DFT results

Crystal, Space group, Case, Theory, Remark, Result
ordered Ge0.25Si0.75, R3m, +1.2% (0001) biaxial strain, GFN1-xTB (tight binding), -, ΔE vs. the undeformed cell 3.346 meV per atom; ⟨σ∥⟩ (tension positive) 1.944 GPa
CdZnSi2O6, R3, "+4.5% biaxial strain in the (0001) plane, other dimensions held", PET-OMat-S (machine-learned potential), -, ΔE vs. the undeformed cell 57.72 meV per atom; ⟨σ∥⟩ (tension positive) 17.40 GPa
Ta5Nb2Ru7 intermetallic, P4/mmm, +4.5% (001) biaxial strain, GGA-PBEsol, doubtful, ΔE vs. the undeformed cell 39.52 meV per atom
Ge2As2Te5, P-3m1, -1.6% (0001) biaxial strain, rev-vdW-DF2, -, ΔE vs. the undeformed cell 4.047 meV per atom; ⟨σ∥⟩ (tension positive) -1.473 GPa
WS2, P63/mmc, -1.5% uniaxial strain along [1-100], PET-OMat-S+D3(BJ) (machine-learned potential), -, ΔE vs. the undeformed cell 2.839 meV per atom; σ_uniaxial (tensile > 0) -3.450 GPa
Co2PdNi4, R-3m, -1.2% biaxial strain in the (0001) plane, EAM (force field), -, ΔE vs. the undeformed cell 3.766 meV per atom; ⟨σ∥⟩ (tension positive) -4.459 GPa
ordered Cd0.5Hg0.5O, P4/mmm, +1.6% (001) biaxial strain, MACE-MPA-0 (machine-learned potential), -, ΔE vs. the undeformed cell 1.849 meV per atom; ⟨σ∥⟩ (tension positive) 1.265 GPa
Al3AsSb2, P3m1, "+3% (11-20) biaxial strain, out-of-plane dimension fixed", LDA (VWN), doubtful: it includes the strain energy of another functional's geometry, ΔE vs. the undeformed cell 50.94 meV per atom